Task: estimate the r²SCAN+rVV10 with HSE06 band edges result for tetragonal InGaSb2(112) [zincblende (110)] covered by tetragonal Nb5Te4(100) (remark: this method failed a lab check: a barrier's change between two metals on one substrate).
Answer: electron barrier -0.02 eV and hole barrier 0.13 eV

Task: estimate the r²SCAN with HSE06 band edges result for Pd3B on a GaN(10-10) substrate (remark: this method failed its lab check).
Answer: electron barrier 1.00 eV and hole barrier 2.15 eV

Q: What does r²SCAN with HSE06 band edges give for ZrNi3 on a 3C-SiC(001) substrate (remark: this method failed its lab check)?
A: The electron barrier is 0.68 eV and the hole barrier is 1.54 eV.

Q: What does r²SCAN with HSE06 band edges give for Sc5Sn3 on a Ga2AsSb(001) substrate (remark: this method failed its lab check)?
A: The electron barrier is -0.06 eV and the hole barrier is 0.47 eV.

Q: What does r²SCAN+rVV10 with HSE06 band edges give for monolayer antimonene supported on Au(111) (remark: this method failed a lab check: a barrier's change between two contacts, against spectra)?
A: The electron barrier is 0.771 eV and the hole barrier is 0.698 eV.

Q: What does r²SCAN+rVV10 with HSE06 band edges give for monoclinic Y2SiO5(20-1) covered by hexagonal Tc(10-10) (remark: this method failed a lab check: a barrier's change between two metals on one substrate)?
A: The electron barrier is 2.09 eV and the hole barrier is 4.47 eV.

Q: What does r²SCAN+rVV10 with HSE06 band edges give for Fm-3m VN(100) on Pnma SrIn2O4(100) (remark: this method failed a lab check: a barrier's change between two metals on one substrate)?
A: The electron barrier is 0.24 eV and the hole barrier is 3.25 eV.

Task: estimate the r²SCAN+rVV10 with HSE06 band edges result for rhombohedral NiTiO3(10-11) covered by cubic Mo3Ge(100) (remark: this method failed a lab check: a barrier's change between two metals on one substrate).
Answer: electron barrier 1.10 eV and hole barrier 3.06 eV

Task: estimate the r²SCAN+rVV10 with HSE06 band edges result for hexagonal MoS2(0001) covered by hexagonal Pd2Si(0001) (remark: this method failed a lab check: a barrier's change between two metals on one substrate).
Answer: electron barrier 0.48 eV and hole barrier 0.96 eV

Q: What does r²SCAN with hybrid band edges give for a-Ba0.6Al0.4O1.2 in contact with Si (remark: a learned potential made the glass; this method failed its lab check)?
A: The electron barrier is 1.427 eV and the hole barrier is 2.814 eV.

Q: What does r²SCAN with HSE06 band edges give for Mo3Si on InGaAs2(001) (remark: this method failed a lab check: a barrier's change between two contacts on one III–V crystal; this method failed a lab check: a barrier's change between two nitrides or other such compounds on Si or Ge)?
A: The electron barrier is -0.05 eV and the hole barrier is 0.56 eV.

Task: estimate the r²SCAN with HSE06 band edges result for Mo2B on diamond(110) (remark: this method failed its lab check).
Answer: electron barrier 4.11 eV and hole barrier 1.19 eV

Q: What does r²SCAN+rVV10 with HSE06 band edges give for rhombohedral LaCuO2(01-12) covered by cubic ZrRu(110) (remark: this method failed a lab check: a barrier's change between two metals on one substrate)?
A: The electron barrier is 1.14 eV and the hole barrier is 2.68 eV.

Q: What does r²SCAN+rVV10 with HSE06 band edges give for cubic PbTiO3(110) covered by cubic V3Sb(110) (remark: this method failed a lab check: a barrier's change between two metals on one substrate)?
A: The electron barrier is 0.33 eV and the hole barrier is 2.37 eV.

Task: estimate the r²SCAN+rVV10 with HSE06 band edges result for the Ru(0001)/YVO4(100) interface.
Answer: electron barrier 0.57 eV

Task: estimate the r²SCAN+rVV10 with HSE06 band edges result for tetragonal PdSe(100) covered by tetragonal YB4(100) (remark: this method failed a lab check: a barrier's change between two metals on one substrate).
Answer: electron barrier 0.14 eV and hole barrier 0.77 eV